Calculated properties

HISS run on NbAs (I41md), +2% biaxial strain in the (110) plane, other dimensions held finished: strain energy Es = 19.32 meV per atom, mean in-plane stress σ∥ (positive = tensile) = 8.599 GPa
GFN1-xTB (tight binding) run on ordered Sn0.25Si0.75 (Pmmn), [010] axis strained by -4.5%, remaining dimensions unchanged finished: strain energy Es = 22.34 meV per atom, axial stress under uniaxial loading (tensile positive) = -6.742 GPa
SevenNet-l3i5 (machine-learned potential) run on LaIn2BiTe4 (lanthanum indium bismuth telluride) (P2/m), biaxial ε∥ = +1.2%, (001) plane finished: strain energy Es = 1.024 meV per atom, mean in-plane stress σ∥ (positive = tensile) = 0.367 GPa
PET-OMAD-S (machine-learned potential) run on Y3Ru2Au intermetallic (P4/mmm), ε_[100] = -1.5%, uniaxial finished: strain energy Es = 1.804 meV per atom, axial stress under uniaxial loading (tensile positive) = -1.947 GPa
DFT (LDA) run on ordered GaAs0.5Sb0.5 (Cm), ε_[100] = +3%, uniaxial finished: strain energy Es = 7.575 meV per atom, axial stress under uniaxial loading (tensile positive) = 3.243 GPa
MACE-MPA-0+D3(BJ) (machine-learned potential) run on Bi2OS2 (P4/nmm), +3% biaxial strain in the (110) plane finished: strain energy Es = 17.07 meV per atom, mean in-plane stress σ∥ (positive = tensile) = 3.919 GPa
DFT (LDA) run on 2H-tungsten diselenide, shear strain of +3% between the [11-20] and [0001] directions finished: strain energy Es = 1.388 meV per atom, shear stress τ = 0.763 GPa
bond-order (force field) run on wurtzite CdTe (P63mc), +3% shear strain between [11-20] and [1-100] finished: strain energy Es = 1.511 meV per atom, shear stress τ = 0.473 GPa
DFT (LDA) run on CaO (calcium oxide), biaxial ε∥ = +1%, (110) plane finished: strain energy Es = 2.189 meV per atom, mean in-plane stress σ∥ (positive = tensile) = 2.627 GPa
r²SCAN+D3(BJ)-ATM run on MgY2F8 (magnesium yttrium fluoride) (C2/m), ε_[010] = -1.5%, uniaxial finished: strain energy Es = 1.782 meV per atom, axial stress under uniaxial loading (tensile positive) = -2.984 GPa
optB88-vdW run on rhombohedral Al4C3 (R-3m), -1.5% uniaxial strain along [1-100] finished: strain energy Es = 2.341 meV per atom, axial stress under uniaxial loading (tensile positive) = -4.375 GPa
r²SCAN+rVV10 run on SnS (tin monosulfide) (Cmc2_1), -4.5% (001) biaxial strain, out-of-plane dimension fixed finished: strain energy Es = 32.56 meV per atom, mean in-plane stress σ∥ (positive = tensile) = -5.280 GPa
DFT (r2SCAN) run on TeO2 (tellurium dioxide) (C2), biaxial ε∥ = -1.5%, (100) plane finished: strain energy Es = 1.351 meV per atom, mean in-plane stress σ∥ (positive = tensile) = -0.898 GPa
rVV10 run on ZrPtSSe3 (P3m1), +2.25% biaxial strain in the (0001) plane, other dimensions held finished: strain energy Es = 11.43 meV per atom, mean in-plane stress σ∥ (positive = tensile) = 3.335 GPa
DFT (r2SCAN) run on ZnAl4As4S (R3m), biaxial ε∥ = +2.4%, (0001) plane finished: strain energy Es = 12.77 meV per atom, mean in-plane stress σ∥ (positive = tensile) = 3.686 GPa
MACE-MPA-0 (machine-learned potential) run on ordered Sn0.375Ge0.625 (Cm), biaxial ε∥ = +1%, (001) plane finished: strain energy Es = 1.435 meV per atom, mean in-plane stress σ∥ (positive = tensile) = 0.820 GPa
r²SCAN+D3(BJ)-ATM run on CsTlO2 (R-3m), -2.25% biaxial strain in the (0001) plane finished: strain energy Es = 11.23 meV per atom, mean in-plane stress σ∥ (positive = tensile) = -4.572 GPa
DFT-PBEsol run on Ca6ZrSe8 (calcium zirconium selenide) (Fm-3m), biaxial ε∥ = -2.25%, (001) plane finished: strain energy Es = 10.20 meV per atom, mean in-plane stress σ∥ (positive = tensile) = -2.918 GPa
DFT-PBEsol run on BaAl2SiSe6 (P1), biaxial ε∥ = -1.2%, (010) plane finished: strain energy Es = 1.378 meV per atom, mean in-plane stress σ∥ (positive = tensile) = -0.731 GPa
N12 run on Ga2AlNP2 (Imm2), -3% biaxial strain in the (001) plane finished: strain energy Es = 16.64 meV per atom, mean in-plane stress σ∥ (positive = tensile) = -5.532 GPa
DFT-PBEsol run on Ga2S2Te (I4_1md), ε_[100] = +1.5%, uniaxial finished: strain energy Es = 0.927 meV per atom, axial stress under uniaxial loading (tensile positive) = 0.784 GPa
EAM (force field) run on Pt4AgTiCu4 (Pmmm), -1.5% biaxial strain in the (100) plane (remark: doubtful: it relaxed to a cell whose proportions differ from the given one's by over 8%) finished: strain energy Es = 4.596 meV per atom, mean in-plane stress σ∥ (positive = tensile) = -3.565 GPa
MACE-MPA-0 (machine-learned potential) run on Ba2Bi3 (Immm), -1% biaxial strain in the (001) plane finished: strain energy Es = 2.048 meV per atom, mean in-plane stress σ∥ (positive = tensile) = -0.833 GPa
DFT-PBEsol run on monoclinic Cu2SiS3 (Cc), shear strain of +5.4% between the [010] and [100] directions finished: strain energy Es = 6.594 meV per atom, shear stress τ = 2.281 GPa